Pd1 Pt4 (space group C2/m, monoclinic) by GGA-PBE → atomic volume 16 Å^3/atom
ordered InP0.2As0.8(100) surface (space group I-4, tetragonal), 14.3 Å slab by r2SCAN+rVV10 (remark: doubtful: it includes the strain energy of another functional's geometry) → γ_surf 1.0 J/m2
Al3 Co1 Ti2(110) surface (space group P4mm, tetragonal), 8.2 Å slab by r²SCAN → workfunction 4.2 eV
Al1 Ga1 N3 Sc1 (space group P3m1, trigonal), Si atom occupying a Ga lattice site (Si_{Ga}) (site 2 of 2), 1-in-6 replacement by GGA-PBE → a 3.259 Å, unit-cell parameter c 15.92 Å, mean distance between the dopant and its 4 nearest neighbours 1.802 Å, lattice volume change on a per-atom basis -1.019 %